We ran harmonic transition-state theory on optB88-vdW//rev-vdW-DF2 on the Langmuir–Hinshelwood step cyclo[C(CH₂CH₃)(O)CCHCHCHCH](a) + O(a) → cyclo[C(CH₂CH₃)(O)CCCHCHCH](a) + OH(a) over Mo(321) (remark: the same calculation in rev-vdW-DF2 missed its lab check on barriers) and found that its log10 of the forward rate constant in s⁻¹ (200 °C, per site at unit coverages) is 0.6, its log10 of the forward rate constant in s⁻¹ (300 °C, per site at unit coverages) is 3.0, its log10 of the forward rate constant in s⁻¹ (400 °C, per site at unit coverages) is 4.6 and its log10 of the backward rate constant in s⁻¹ (300 °C, per site at unit coverages) is 2.6.
We ran harmonic transition-state theory on r²SCAN+rVV10//rev-vdW-DF2 on the reaction Ru(cyclo[CCHCHCHCH])* → Ru* + cyclo[CCHCHCHCH]* on Ru(10-11) (remark: the same calculation in rev-vdW-DF2 missed its lab check on barriers) and found that its log10 of the forward rate constant in s⁻¹ (200 °C) is 5.6, its log10 of the forward rate constant in s⁻¹ (300 °C) is 7.0, its log10 of the forward rate constant in s⁻¹ (400 °C) is 7.9 and its log10 of the backward rate constant in s⁻¹ (300 °C, per site at unit coverages) is 6.7.